With r²SCAN, we obtain for the (001) surface of Ti3CN2 (Immm) (9.0 Å film) a calculated energy gap of 0.0 eV.
With GGA-PBEsol, we obtain for S₄SeZn₅ (#8) a B0 of 76 GPa.